Simulation summary

Within DFT-r2SCAN, Sr5CaO6 in C2/m is found to have a lattice constant a of 6.251 Å, a lattice constant b of 10.83 Å, a lattice constant c of 6.246 Å and a β of the conventional cell of 109.5 °.
Within DFT-r2SCAN, Br substituting for S in Sc3CrS6 in R-3 (4.17% Br) is found to have a lattice constant a of 6.395 Å, a lattice constant c of 17.36 Å, a mean distance from the doped site to its 4 nearest neighbours of 2.768 Å and a change in volume per atom of 1.401 %.
A sulfur-for-oxygen substitution in ZnSc2O4 spinel (S doping level: 12.5%) was studied in DFT-HSE06, where its lattice constant a equals 8.946 Å, its mean distance from the doped site to its 4 nearest neighbours equals 2.399 Å and its change in volume per atom equals 7.452 %.
lizardite-1T (Mg3H4Si2O9) was studied in HSE06+D3, where its lattice constant a equals 5.294 Å, its lattice constant c equals 7.234 Å, its density equals 2.621 g/cm³, its mean distance to the nearest neighbour equals 1.389 Å and its mean spacing of the layers equals 7.234 Å. In experiments on Mg3H4Si2O9 (P31m), a = 5.335 Å (lizardite, natural serpentinite sample, powder XRD) and the density is 2.53 g/cm³ (lizardite).
Within DFT-r2SCAN, Sc5Y3N8 in Pm, no. 6 is found to have a lattice constant a of 5.703 Å, a lattice constant b of 3.291 Å and a lattice constant c of 10.91 Å.
Within DFT-r2SCAN, an iridium-for-chromium substitution in rock salt CrN in Fm-3m, no. 225 (substitution level 1/16) (remark: not the ground state) is found to have a lattice constant a of 4.196 Å, a mean distance from the doped site to its 6 nearest neighbours of 2.130 Å and a change in volume per atom of 1.013 %.
Within DFT-r2SCAN, a cadmium-for-tin substitution in SnTi3 in Pm-3m, no. 221 (substitution level 1/8) is found to have a lattice constant a of 4.150 Å, a mean distance from the doped site to its 12 nearest neighbours of 2.937 Å and a change in volume per atom of -0.327 %.
Within rev-vdW-DF2, MoTiS2Te2 in P-6m2, no. 187 is found to have a lattice constant a of 3.436 Å and a lattice constant c of 12.69 Å.